compound, symmetry, system, theory, remark, result
Ba2CaMgPt4Ga4, C2/m, -, GAM, doubtful: it includes the strain energy of another functional's geometry, enthalpy of mixing ΔH_mix from the P-3m1 end members BaCaPt2Ga2 and BaMgPt2Ga2 -2.757 meV/atom
Hf3CSb(100), "Cmcm, orthorhombic", 3.5 Å film, hybrid DFT (HSE06), -, WF 3.4 eV